Computed values

At the DFT (r2SCAN) level, PdPtZn3 [Cmcm] shows a Pd 4d electron count per atom (filled states) of 9.6, an occupied Pd 4d band centre relative to EF of -3.27 eV, a Pt 5d electron count per atom (filled states) of 9.4, an occupied Pt 5d band centre relative to EF of -3.45 eV, a Zn 3d electron count per atom (filled states) of 10 and an occupied Zn 3d band centre relative to EF of -7.59 eV. At the r²SCAN+rVV10 level, Y6PdBi2 [P-62m] shows a minimum yttrium–palladium bond distance d_min of 2.90 angstrom and a minimum yttrium–bismuth bond distance d_min of 3.27 angstrom. According to DFT (r2SCAN), Ba5Au4Zn [P4/mmm] has an interband contribution to ε2 at 0.5 eV of 26, an interband contribution to ε2 at 0.75 eV of 7.9, an interband contribution to ε2 at 1 eV of 7.0, an interband contribution to ε2 at 1.25 eV of 8.3, an interband contribution to ε2 at 1.5 eV of 8.6 and an interband contribution to ε2 at 2 eV of 5.9. According to r²SCAN+U, columbite cobalt(II) niobate has an opposite-spin valence band edge below the VBM of 0.27 eV and an energy separation between the spin-up and spin-down conduction band minima of 0.23 eV.